Simulation summary

PBEsol gives a Mn adatom on Nb(110) (remark: the same calculation in r2SCAN+rVV10 missed its lab check on barriers) a hopping diffusion barrier in the easiest direction of 0.277 eV.
optB88-vdW on rev-vdW-DF2 geometries gives an ordered monolayer of the carboxylic acid C12H22O2 (R-COOH → RCOO* + ½ H2, R = undec-10-enyl) on adsorbate-free NiAl(110) (molecules packed at 3.46 per nm², 2 to a cell) (remark: not checked against measurements; noisy by about 0.05 eV) a work function of the uncoated surface of 4.88 eV.
RPBE ΔSCF on r²SCAN+rVV10 geometries gives a surface W atom (bonded to 10 W, and to Cl of the adsorbate; level with the adsorbate-free surface's top heavy atom; one of 4 alike) beside intact adsorbed Si2Cl6 on pristine tungsten (110) substrate (adsorbed at an areal density of 0.88/nm²) (remark: its lab check passed, but had no case like this; at best metastable, as a reacted form is lower) a core-level W 4f7/2 binding energy (from the Fermi level, calibrated to one measured line) of 31.22 eV and a core-level W 4f7/2 binding-energy shift (relative to the substrate's own line) of -0.17 eV.
HSE06 on r²SCAN geometries predicts that an O atom (bonded to 3 In and 1 Ga; to 3 In without the defect; 3.28 Å from the defect) at an O vacancy holding two H (charge +2; as one H on metal and a hydroxyl; the missing O was bonded to 1 In and 2 Ga; nearest metals Ga at 1.8 Å, Ga at 2.0 Å, In at 2.6 Å, In at 3.3 Å and In at 3.3 Å) in amorphous In-Ga oxide (In:Ga = 2:1) (remark: such values missed their lab check; a learned potential made the glass; includes a lasting rearrangement of the glass) has a quadrupole coupling C_Q of ¹⁷O of 3.18 MHz.
rev-vdW-DF2 gives the transfer of one hydrogen atom from CH₃OH* to the surface, leaving CH₃O*, on Ru(10-15) initially covered with 1.8 EtCp groups/nm² (A = 1.69 nm²) (remark: this method missed its lab check on clean surfaces' barriers; the clean surface's cell may differ in width) an energy of the transition state less that on the clean surface, both relative to the gas of 0.34 eV.
ωB97M-V//ωB97X-D3(BJ) predicts that the reaction of TiBr₂I₂ with HI to form TiBrI₃ and HBr in the gas phase (remark: this method missed its lab check on activation energies) has an activation enthalpy at 298 K (from separated reactants, singlet path) of 71.6 kJ/mol.
r²SCAN+rVV10 predicts that the band of the C-H stretch of CH3 bonded to N (the higher in wavenumber of 2 such; 2 modes per cell) at the reacting site after the step SiMe3(NMe2) → SiMe3* + NMe2* on bare Rh(111) (1.0 nm² cell) (remark: such values missed their lab check in r2SCAN+rVV10; the product may have lower forms) has a harmonic wavenumber of the band's lowest mode of 2987 cm-1 and a harmonic wavenumber of the band's highest mode of 2992 cm-1.
r2SCAN predicts that an Ag(Hf) center in HZO (Pc) (μ_tot(q = -2) = 1 μB, μ_tot(q = -3) = 0 μB) (remark: such values missed their lab check) has an emission width at 0 K (electron capture at charge -2) of 0.53 eV.
optB88-vdW//rev-vdW-DF2 gives the elementary step CH₂CCH* → CH₂C* + CH* over Mo/Si-terminated MoSi₂(110) (tetragonal phase) (remark: not checked against measurements) a reaction energy (each species adsorbed separately) of -0.87 eV.
binary-encounter-Bethe (BEB) theory on G0W0 levels//ωB97X-D3(BJ) predicts that gaseous B(O)H (name: hydridooxoboron) (remark: not checked against measurements) has an electron-impact ionization rate coefficient (Maxwellian electrons, kT = 2 eV) of 2.1e-17 m³/s, an electron-impact ionization rate coefficient (Maxwellian electrons, kT = 3 eV) of 2.9e-16 m³/s, an electron-impact ionization rate coefficient (Maxwellian electrons, kT = 5 eV) of 2.8e-15 m³/s and an electron-impact ionization rate coefficient (Maxwellian electrons, kT = 10 eV) of 1.9e-14 m³/s.
r2SCAN gives an H atom (neighbours Zn at 1.67 Å (which has 3 O), In at 2.02 Å (4 O); nearest O at 2.77 and 2.84 Å) at an O vacancy holding one H (charge +1; as H on metal; the missing O was bonded to 1 In and 3 Zn; nearest metals Zn at 1.8 Å, In at 2.1 Å, Zn at 2.5 Å, Zn at 2.6 Å and Zn at 2.9 Å) in amorphous indium-zinc oxide (1:3 In:Zn) (remark: such values missed their lab check, which had only other elements; a learned potential made the glass) a quadrupole coupling C_Q of ²H of 0.055 MHz and a field-gradient asymmetry η of 0.25.
ωB97M-V/SMD//B3LYP-D4 predicts that the aqueous cleavage of the Si-O bond of Si(OH)2F-OSiH3 (a cluster model of SiO2) by H3PO4 (6 further explicit waters, etchant at 1 mol/L, associative path) (remark: this method missed its lab check; the change with temperature is unreliable) has a Gibbs energy barrier at 80 °C (largest rise from the reactants or any minimum reached first) of 75.2 kJ/mol, a log10 of the Eyring rate per bond in s⁻¹ (80 °C, 1 mol/L of etchant) of 1.7, a Gibbs energy barrier at 160 °C (largest rise from the reactants or any minimum reached first) of 92.9 kJ/mol and a log10 of the Eyring rate per bond in s⁻¹ (160 °C, 1 mol/L of etchant) of 1.8.
r²SCAN + T-matrix and Boltzmann transport gives Mn on Ga's site in ZnInGaO4 (R3m) (ordered model, neutral, 4 unpaired electrons, averaged over directions) (remark: this method missed its lab check; leaves out scattering by the defect's spin or reorientation; the real, disordered material conducts heat much less well) a lattice thermal conductivity at 300 K (1e17 defects/cm³) of 24.0 W/(m K), a lattice thermal conductivity at 300 K (1e18 defects/cm³) of 24.0 W/(m K), a lattice thermal conductivity at 300 K (1e19 defects/cm³) of 23.9 W/(m K), a lattice thermal conductivity at 300 K (1e20 defects/cm³) of 23.3 W/(m K) and a lattice thermal conductivity at 300 K (1e21 defects/cm³) of 20.0 W/(m K).
r2SCAN predicts that Ta in solid solution in tungsten mononitride (Pm-3m) (chemical-potential range limited by precipitation of the pure elements or by vacancies forming spontaneously, without other compounds as competing phases) (remark: not checked against measurements) has an equilibrium activation energy of diffusion as an interstitial, from its most stable site (W-rich) of 8.24 eV and an equilibrium activation energy of diffusion as an interstitial, from its most stable site (N-rich) of 9.20 eV.
LAK on r²SCAN geometries gives an H atom (neighbours In at 1.82 Å (which has 4 O), In at 1.97 Å (5 O); nearest O at 2.50 and 2.70 Å) at an O vacancy holding one H (charge -1; as H on metal; the missing O was bonded to 4 In; nearest metals In at 2.0 Å, In at 2.2 Å, In at 2.3 Å, In at 2.4 Å and Zn at 3.3 Å) in amorphous In-Zn oxide (In:Zn = 5:1) (remark: such values missed their lab check, which had only other elements; a learned potential made the glass; it may ionize in a larger cell; metals trap two of the electrons, and in HSE06 such forms are almost never as stable as charge +1) a quadrupole coupling C_Q of ²H of 0.062 MHz and a field-gradient asymmetry η of 0.16.
LDA on PBEsol geometries gives random substitution of iridium by copper in iridium (Fm-3m) (5.8 defects per 100 lattice sites) a density of states at the Fermi level of 0.92 states/(eV atom).